Calculated properties

- MgHfPtZn (F-43m): r2SCAN cell length a 6.463 Å, mass density 11.40 g/cm^3, average nearest-neighbor distance ⟨d_NN⟩ 2.799 Å
- CaTlSbBr2Cl4 (C2), uniaxial [001] strain of +1.5%: r2SCAN cell length a 7.182 Å, lattice parameter b 12.22 Å, c lattice constant 7.054 Å, mass density 3.584 g/cm^3, average nearest-neighbor distance ⟨d_NN⟩ 2.771 Å, minimum first-shell distance around Sb 2.663 Å
- NaYOsH6 (F-43m), at 8 gigapascals: PBEsol cell length a 6.754 Å, mass density 6.645 g/cm^3, average nearest-neighbor distance ⟨d_NN⟩ 1.856 Å
- PtPdSe4 (P21/c), ε_biax = +3% in the (001) plane: r2SCAN+rVV10 cell length a 5.907 Å, lattice parameter b 6.051 Å, c lattice constant 7.595 Å, mass density 7.555 g/cm^3, average nearest-neighbor distance ⟨d_NN⟩ 2.440 Å, minimum first-shell distance around Pd 2.483 Å
- Nb9Fe2Ru (C2/m), ε_biax = +2% in the (001) plane: r2SCAN cell length a 9.216 Å, lattice parameter b 6.501 Å, c lattice constant 7.009 Å, mass density 8.780 g/cm^3, average nearest-neighbor distance ⟨d_NN⟩ 2.727 Å, minimum first-shell distance around Ru 2.768 Å
- Pd4Se (P-421c), ε_biax = -2% in the (001) plane: r2SCAN cell length a 5.167 Å, c lattice constant 5.872 Å, mass density 10.69 g/cm^3, average nearest-neighbor distance ⟨d_NN⟩ 2.443 Å, minimum first-shell distance around Se 2.443 Å, longest Se bond length in the first coordination shell 2.531 Å; vs experiment: unstrained Pd4Se (P-421c): density 10.74 g/cm³ (pycnometry); unstrained Pd4Se (tetragonal, P-421c): a = 5.232, c = 5.647 Å
- zinc-blende gallium nitride (F-43m): r2SCAN cell length a 4.506 Å, mass density 6.077 g/cm^3, average nearest-neighbor distance ⟨d_NN⟩ 1.951 Å, minimum first-shell distance around N 1.951 Å, longest N bond length in the first coordination shell 1.951 Å; vs experiment: a = 4.52 Å (cubic, 300 K), density 6.095 g/cm³ (zincblende)
- Zr3Co4Ge4 (Immm), ε_biax = -0.8% in the (001) plane: r2SCAN cell length a 3.798 Å, lattice parameter b 6.534 Å, c lattice constant 12.95 Å, mass density 8.265 g/cm^3, average nearest-neighbor distance ⟨d_NN⟩ 2.473 Å, minimum first-shell distance around Ge 2.359 Å